{"compound": "(011)-oriented Sr3Si4P6 surface", "space_group": "P2_1/m", "system": "top layer Sr, then Sr and SiP2, from the bulk band edges", "method": "DFT-r2SCAN", "ionization energy [eV]": 3.94}
{"compound": "Be2Sn2AsP3", "space_group": "C2", "system": "(11-1) surface, ending in As over BeSn, from the bulk band edges", "method": "DFT-HSE06", "ionization energy [eV]": 5.34}
{"compound": "(01-11)-oriented Sr2MgH6 surface", "space_group": "P-3m1", "system": "top layer 2 H, then H, from the bulk band edges", "method": "DFT-r2SCAN", "ionization energy [eV]": 5.04}
{"compound": "(100)-oriented CuNiF4 surface", "space_group": "P2_1/c", "system": "top layer F, then Ni, from the bulk band edges", "method": "r2SCAN+U", "ionization energy [eV]": 7.10}
{"compound": "MgZnPtO4", "space_group": "Imma", "system": "(101) surface, ending in half a plane of Mg over Zn, from the bulk band edges", "method": "DFT-r2SCAN", "ionization energy [eV]": 4.04}
{"compound": "Ga2AlSb3", "space_group": "I-4m2", "system": "(100) surface, ending in Ga2AlSb3 over Ga2AlSb3, from the bulk band edges", "method": "DFT-HSE06", "ionization energy [eV]": 4.93}
{"compound": "ZrMo2O8 (zirconium(IV) molybdate)", "space_group": "C2/c", "system": "(001) face, top layer O, then O and O, from the bulk band edges", "method": "DFT-r2SCAN", "ionization energy [eV]": 8.40}
{"compound": "(001)-oriented Ba3Ga3N5 surface", "space_group": "C2/c", "system": "top layer a half-occupied layer of Ba, then N, from the bulk band edges", "method": "DFT-r2SCAN", "remark": "The ionisation energy lies outside the usual range, so it may be wrong", "ionization energy [eV]": 1.62}